* amorphous In-Ga-Zn oxide (In:Ga:Zn = 4:2:3), O atom (bonded to 3 In and 1 Zn at 2.06 to 2.18 Å), defect-free, quenched sample 6: r2SCAN with semicore states (remark: such values missed their lab check; a learned potential made the glass) electric quadrupole coupling constant C_Q of the O-17 nucleus -3.05 MHz
* amorphous In-Ga-Zn oxide (In:Ga:Zn = 3:2:1), O atom (bonded to 2 In and 2 Ga at 1.86 to 2.49 Å), defect-free, quenched sample 1: HSE06 on r2SCAN geometries (remark: such values missed their lab check; a learned potential made the glass; the sign means little, as η is near 1) electric quadrupole coupling constant C_Q of the O-17 nucleus -3.27 MHz
* amorphous oxide of Ga and Zn in the atomic ratio 1:1, O atom (bonded to 1 Ga and 2 Zn at 1.81 to 1.99 Å), sample 2, generated by quenching, no defect introduced: LAK on r2SCAN geometries (remark: such values missed their lab check; a learned potential made the glass) electric quadrupole coupling constant C_Q of the O-17 nucleus 4.34 MHz
* amorphous InGaZnO4 cooled from the melt at 3 K/ps, O atom (bonded to 1 In, 1 Ga and 1 Zn; 3.55 Å from the defect) at interstitial H (charge -1; as H on metal; nearest metals Zn at 1.6 Å, Zn at 1.8 Å, Ga at 3.0 Å, Zn at 3.4 Å and Zn at 3.4 Å): r2SCAN (remark: such values missed their lab check; a learned potential made the glass; usually not the lowest form at this charge; includes a lasting rearrangement of the glass) electric quadrupole coupling constant C_Q of the O-17 nucleus 4.99 MHz, asymmetry parameter η of the electric field gradient tensor 0.25
* a-In–Ga–Zn–O with cation ratio In:Ga:Zn = 1:2:1, O atom (bonded to 2 Ga and 1 Zn; to 1 In, 2 Ga and 1 Zn without the defect; 3.90 Å from the defect) at interstitial H (charge -1; as a hydroxyl; nearest metals Ga at 2.3 Å, In at 2.5 Å, Ga at 2.6 Å, In at 2.8 Å and Ga at 2.9 Å): HSE06 on r2SCAN geometries (remark: such values missed their lab check; a learned potential made the glass; it may ionize in a larger cell; metals trap two of the electrons, and in HSE06 such forms are almost never as stable as charge +1; includes a lasting rearrangement of the glass) electric quadrupole coupling constant C_Q of the O-17 nucleus -3.76 MHz
* a-In–Ga–Zn–O with cation ratio In:Ga:Zn = 1:3:6, O atom (bonded to 2 Ga and 1 Zn; 3.80 Å from the defect) at an O vacancy (charge +2; the missing O was bonded to 1 In, 1 Ga and 1 Zn; nearest metals Ga at 2.3 Å, Zn at 2.4 Å, In at 2.5 Å, Ga at 2.7 Å and Zn at 3.2 Å): HSE06 on r2SCAN geometries (remark: such values missed their lab check; a learned potential made the glass) electric quadrupole coupling constant C_Q of the O-17 nucleus 6.32 MHz
* amorphous In-Ga-Zn oxide (In:Ga:Zn = 2:1:1), O atom (bonded to 1 In and 2 Ga at 1.85 to 2.24 Å), defect-free, quenched sample 6: r2SCAN (remark: such values missed their lab check; a learned potential made the glass) electric quadrupole coupling constant C_Q of the O-17 nucleus 5.45 MHz, asymmetry parameter η of the electric field gradient tensor 0.33
* a-In–Ga–Zn–O with cation ratio In:Ga:Zn = 1:1:4, O atom (bonded to 2 In, 1 Ga and 1 Zn; 3.06 Å from the defect) at interstitial H (charge -1; as H on metal; nearest metals Zn at 1.6 Å, Zn at 1.8 Å, In at 2.9 Å, Zn at 3.0 Å and In at 3.3 Å): LAK on r2SCAN geometries (remark: such values missed their lab check; a learned potential made the glass; usually not the lowest form at this charge) electric quadrupole coupling constant C_Q of the O-17 nucleus -2.61 MHz
* a-In–Ga–Zn–O with cation ratio In:Ga:Zn = 2:2:1, O atom (bonded to 2 In and 1 Ga at 1.83 to 2.16 Å), sample 1, generated by quenching, no defect introduced: r2SCAN (remark: such values missed their lab check; a learned potential made the glass) electric quadrupole coupling constant C_Q of the O-17 nucleus 4.69 MHz, asymmetry parameter η of the electric field gradient tensor 0.49
* a-In–Ga–Zn–O with cation ratio In:Ga:Zn = 4:1:1, O atom (bonded to 1 In and 2 Ga; 1.71 Å from the defect) at an O vacancy (charge +2; the missing O was bonded to 3 In and 1 Ga; nearest metals Ga at 1.6 Å, In at 2.1 Å, In at 2.5 Å, In at 2.8 Å and In at 3.3 Å): HSE06 on r2SCAN geometries (remark: such values missed their lab check; a learned potential made the glass) electric quadrupole coupling constant C_Q of the O-17 nucleus 5.81 MHz
* a-In–Ga–Zn–O with cation ratio In:Ga:Zn = 2:1:2, O atom (neighbours Ga at 1.97 Å (which has 3 O), Zn at 2.01 Å (4 O), In at 2.15 Å (4 O), In at 2.32 Å (6 O); 2.5 Å from the defect) at an O vacancy (charge 0; the missing O was bonded to 1 In, 1 Ga and 1 Zn; nearest metals Ga at 1.5 Å, Zn at 1.6 Å, In at 2.2 Å, Zn at 3.3 Å and Zn at 3.4 Å): r2SCAN (remark: such values missed their lab check; a learned potential made the glass) electric quadrupole coupling constant C_Q of the O-17 nucleus 1.79 MHz, asymmetry parameter η of the electric field gradient tensor 0.47
* a-In–Ga–Zn–O with cation ratio In:Ga:Zn = 3:1:2, O atom (bonded to 4 In; 3.50 Å from the defect) at an O vacancy (charge +2; the missing O was bonded to 3 In; nearest metals In at 2.1 Å, In at 2.2 Å, In at 2.6 Å, In at 2.7 Å and Zn at 3.6 Å): r2SCAN (remark: such values missed their lab check; a learned potential made the glass) electric quadrupole coupling constant C_Q of the O-17 nucleus -2.50 MHz, asymmetry parameter η of the electric field gradient tensor 0.62
* amorphous In-Ga-Zn oxide (In:Ga:Zn = 3:1:1), O atom (bonded to 3 In and 1 Zn; 3.06 Å from the defect) at interstitial H (charge -1; as H on metal; nearest metals Zn at 1.6 Å, Zn at 1.7 Å, In at 2.6 Å, In at 2.7 Å and In at 3.5 Å): LAK on r2SCAN geometries (remark: such values missed their lab check; a learned potential made the glass; usually not the lowest form at this charge; includes a lasting rearrangement of the glass) electric quadrupole coupling constant C_Q of the O-17 nucleus -0.39 MHz
* amorphous oxide of In and Zn in the atomic ratio 1:1, O atom (bonded to 3 In at 2.03 to 2.17 Å), sample 1, generated by quenching, no defect introduced: LAK on r2SCAN geometries (remark: such values missed their lab check; a learned potential made the glass) electric quadrupole coupling constant C_Q of the O-17 nucleus 5.63 MHz
* a-Ga2O3, O atom (bonded to 3 Ga at 1.84 to 2.03 Å) (the higher in coupling of 2 such), sample 1, generated by quenching, no defect introduced: LAK on r2SCAN geometries (remark: such values missed their lab check; a learned potential made the glass) electric quadrupole coupling constant C_Q of the O-17 nucleus 6.15 MHz
* a-In–Ga–Zn–O with cation ratio In:Ga:Zn = 1:1:2, O atom (bonded to 1 Ga and 2 Zn at 1.88 to 2.08 Å), sample 4, generated by quenching, no defect introduced: LAK on r2SCAN geometries (remark: such values missed their lab check; a learned potential made the glass) electric quadrupole coupling constant C_Q of the O-17 nucleus 4.16 MHz
* amorphous oxide of In and Ga in the atomic ratio 1:1, O atom (bonded to 3 In and 1 Ga; 3.75 Å from the defect) at an O vacancy holding one H (charge +1; as H on metal; the missing O was bonded to 3 In; nearest metals In at 2.0 Å, In at 2.2 Å, In at 2.5 Å, Ga at 3.4 Å and In at 3.4 Å): r2SCAN (remark: such values missed their lab check; a learned potential made the glass) electric quadrupole coupling constant C_Q of the O-17 nucleus 1.27 MHz, asymmetry parameter η of the electric field gradient tensor 0.36
* amorphous oxide of In and Zn in the atomic ratio 1:5, O atom (bonded to 4 Zn; 2.97 Å from the defect) at an O vacancy holding one H (charge -1; as H on metal; the missing O was bonded to 4 Zn; nearest metals Zn at 1.8 Å, Zn at 1.9 Å, Zn at 2.4 Å, Zn at 2.6 Å and Zn at 3.2 Å): r2SCAN (remark: such values missed their lab check; a learned potential made the glass; it may ionize in a larger cell; metals trap two of the electrons, and in HSE06 such forms are almost never as stable as charge +1; the sign means little, as η is near 1) electric quadrupole coupling constant C_Q of the O-17 nucleus 2.14 MHz, asymmetry parameter η of the electric field gradient tensor 0.96
* a-In–Ga–Zn–O with cation ratio In:Ga:Zn = 5:1:3, O atom (bonded to 3 In and 1 Zn; 2.72 Å from the defect) at an O vacancy holding two H (charge +2; as one H on metal and a hydroxyl; the missing O was bonded to 3 In and 1 Zn; nearest metals In at 2.0 Å, In at 2.5 Å, In at 2.6 Å, Zn at 2.6 Å and In at 3.6 Å): r2SCAN (remark: such values missed their lab check; a learned potential made the glass) electric quadrupole coupling constant C_Q of the O-17 nucleus 2.95 MHz, asymmetry parameter η of the electric field gradient tensor 0.07
* amorphous oxide of Ga and Zn in the atomic ratio 5:1, O atom (bonded to 2 Ga and 1 Zn; 3.12 Å from the defect) at interstitial H (charge -1; as H on metal; nearest metals Zn at 1.7 Å, Ga at 1.7 Å, Zn at 3.1 Å, Ga at 3.2 Å and Zn at 3.2 Å): HSE06 on r2SCAN geometries (remark: such values missed their lab check; a learned potential made the glass; usually not the lowest form at this charge; includes a lasting rearrangement of the glass) electric quadrupole coupling constant C_Q of the O-17 nucleus 5.78 MHz
* amorphous Ga-Zn oxide (Ga:Zn = 1:5), O atom (bonded to 1 Ga and 2 Zn; 3.01 Å from the defect) at interstitial H (charge +1; as a hydroxyl; nearest metals Zn at 2.6 Å, Zn at 2.7 Å, Zn at 2.8 Å, Zn at 3.0 Å and Zn at 3.0 Å): LAK on r2SCAN geometries (remark: such values missed their lab check; a learned potential made the glass; includes a lasting rearrangement of the glass) electric quadrupole coupling constant C_Q of the O-17 nucleus 4.65 MHz
* a-In–Ga–Zn–O with cation ratio In:Ga:Zn = 1:3:2, O atom (bonded to 1 In and 2 Ga; 2.36 Å from the defect) at an O vacancy holding one H (charge +1; as H on metal; the missing O was bonded to 1 In and 3 Ga; nearest metals Ga at 1.6 Å, Ga at 2.3 Å, In at 2.4 Å, Ga at 2.5 Å and Ga at 3.1 Å): r2SCAN (remark: such values missed their lab check; a learned potential made the glass) electric quadrupole coupling constant C_Q of the O-17 nucleus 5.83 MHz, asymmetry parameter η of the electric field gradient tensor 0.38
* a-In–Ga–Zn–O with cation ratio In:Ga:Zn = 2:1:3, O atom (bonded to 1 In and 3 Zn at 1.99 to 2.17 Å), sample 2, generated by quenching, no defect introduced: r2SCAN with semicore states (remark: such values missed their lab check; a learned potential made the glass) electric quadrupole coupling constant C_Q of the O-17 nucleus 3.15 MHz
* amorphous oxide of In and Ga in the atomic ratio 1:2, O atom (bonded to 2 In and 1 Ga; to 2 In and 2 Ga without the defect; 2.21 Å from the defect) at an O vacancy (charge +2; the missing O was bonded to 1 In and 2 Ga; nearest metals Ga at 1.8 Å, Ga at 2.2 Å, In at 2.7 Å, Ga at 3.5 Å and Ga at 3.5 Å): LAK on r2SCAN geometries (remark: such values missed their lab check; a learned potential made the glass; includes a lasting rearrangement of the glass) electric quadrupole coupling constant C_Q of the O-17 nucleus -4.22 MHz